compound, symmetry, case, functional, remark, "nearest-neighbour Rh–Ge distance, charge state -1 [Å]", displacement of Rh from the lattice site in charge state -1 [Å]
Ge4Se3S, "P-1, No. 2", "Rh_Ge defect, an ordered alloy, on the 2i site with 1 S + 2 Se neighbours at a mean 2.53 Å", r²SCAN+rVV10, this charge state isn't settled, 2.46, 0.93